Calculated properties

The reaction Hf(NMe2)4 → C8H23HfN4* + H* (by C-H scission; Hf(NMe2)4 = tetrakis(dimethylamido)hafnium) at a full inhibitor layer of (dimethylamino)trimethylsilane (bound by SiMe3(NMe2) → SiC5H14N* + ½ H2; 2.0 per nm²) on bare Co(0001) surface (1.47 nm² cell, gas at 10 Pa) was studied in transition-state theory on r2SCAN+rVV10 (remark: not checked against measurements; an unconfirmed saddle; the inhibitors move aside, over an unknown barrier; with estimated vibrations), where its activation energy of the reaction from the adsorbed state, from the local Arrhenius slope at 250 °C equals 1.00 eV, its log10 of the prefactor of the reaction from the adsorbed state in s⁻¹ at 250 °C equals 9.9, its log10 of the first-order rate constant for reaction of the adsorbed species, in s⁻¹, at 250 °C equals 0.3, its log kb (base 10, backward reaction, s⁻¹) at 250 °C equals 8.5 and its log10 of the reaction probability at 250 °C equals -11.4.
Within r2SCAN + one-dimensional multiphonon theory with HSE06 coupling, the carbon interstitial neighboring the hydrogen interstitial in Si (net spin 0 μB at charge +1 and 1 μB at charge 0) (remark: such values missed their lab check badly, and real capture can be far faster) is found to have a direct NMP hole capture cross section, 300 K, charge state 0 of 5.6e-16 cm².
electron-impact ion-pair formation of Mo⁺ and Br⁻ from gas-phase MoBr was studied in r2SCAN-D4//ωB97X-D3(BJ) (remark: not checked against measurements), where its thermochemical threshold at 0 K equals 7.36 eV.
Within harmonic transition-state theory on r2SCAN+rVV10//rev-vdW-DF2, the reaction cyclo[C(CH2CH3)(SiH2)CHCHCHCH]* → cyclo[C(CH2CH3)(SiH)CHCHCHCH]* + H* on Si-terminated NiSi2(111) (remark: the same calculation in rev-vdW-DF2 missed its lab check on barriers) is found to have a log10 k_fwd (s⁻¹) at 200 °C of 8.6, a log10 k_fwd (s⁻¹) at 300 °C of 9.4, a log10 k_fwd (s⁻¹) at 400 °C of 10.0 and a common logarithm of the rate constant of the back reaction in s⁻¹ per site, at 300 °C and unit coverages of 5.6.
Within DFT (r2SCAN), the Σ19 (532)[-111] symmetric tilt grain boundary in bcc Mo (remark: this method missed its lab check) is found to have an interfacial energy of the grain boundary of 1.785 J m⁻² and a Vxs/A of 0.19 Å.
Within harmonic transition-state theory on optB88-vdW//rev-vdW-DF2, the elementary step CH3N(CH2)NH2* + O* → CH3N(CH)NH2* + OH* on W(110) (remark: the same calculation in rev-vdW-DF2 missed its lab check on barriers) is found to have a log10 of the site-normalized forward rate constant in s⁻¹ at unit coverages, 200 °C of -0.3, a log10 of the site-normalized forward rate constant in s⁻¹ at unit coverages, 300 °C of 2.1, a log10 of the site-normalized forward rate constant in s⁻¹ at unit coverages, 400 °C of 3.7 and a common logarithm of the rate constant of the back reaction in s⁻¹ per site, at 300 °C and unit coverages of 7.1.
Carbon replacing nitrogen neighboring the oxygen interstitial in beta-Si3N4 (charge +2, spin 1/2, on the N site with 3 Si at a mean 1.73 Å, about C1 symmetry, nucleus: Si with 3 N at 1.67 to 1.70 Å and 1 O at 1.78 Å, 2.62 Å from the atom with the most spin) was studied in DD-PBE0 on HSE06 geometries, where its integrated spin magnetization in the atom's Voronoi volume equals 0.011 electrons.
the gas-phase reaction SiCl4(AsH3) → SiCl4 + AsH3 was studied in r2SCAN-D4//PBE0-D3(BJ) (remark: not checked against measurements; a ligand is only loosely held), where its ΔH_diss(298 K) of the bond equals 1.8 kJ mol⁻¹.
Al(NMe2)3 adsorbed on bare TiN(100) (coverage 0.86 per nm², intact) was studied in rev-vdW-DF2 (remark: the same calculation in r2SCAN+rVV10 missed its lab check; counts from the monomer, though the vapour can be largely dimers), where its adsorption energy, defined as E(adsorbate/surface) − E(surface) − E(free adsorbate) equals -2.78 eV.
The band of the antisymmetric Si-O stretch of O bonded to two Si (one mode per cell) at the reacting site after the step O-H* + SiMe3Cl → O-SiMe2Cl* + CH4 on hydroxylated (101) face of α-cristobalite SiO2 with 4.9 OH nm⁻² present as single silanols (1.6 nm² cell) was studied in rev-vdW-DF2 (remark: not checked against measurements; the product may have lower forms), where its infrared intensity per cell for polarization perpendicular to the surface equals 320 km/mol.
Within harmonic transition-state theory on r2SCAN+rVV10//rev-vdW-DF2, the reaction Rh(CH2CHCH2)(CO)2(a) → Rh(CH2CCH2)(CO)2(a) + H(a) on RhSi(011) in the MnP structure with Si termination (axes b < a < c) (remark: the same calculation in rev-vdW-DF2 missed its lab check on barriers; the barrier may be too low, as DFT didn't follow the whole path) is found to have a log10 k_fwd (s⁻¹) at 200 °C of -5.7, a log10 k_fwd (s⁻¹) at 300 °C of -2.3, a log10 k_fwd (s⁻¹) at 400 °C of 0.2, a common logarithm of the rate constant of the back reaction in s⁻¹ per site, at 300 °C and unit coverages of -4.9 and a log10 of the probability of reaction per surface impingement from the gas at 300 °C of 0.0.
N loss from TaNF2* to give TaF2* and N* on N-terminated ε-TaN(10-11) was studied in rev-vdW-DF2 (remark: this method missed its lab check; the saddle has no imaginary mode on a rigid slab), where its activation energy from the adsorbed reactant equals 1.44 eV.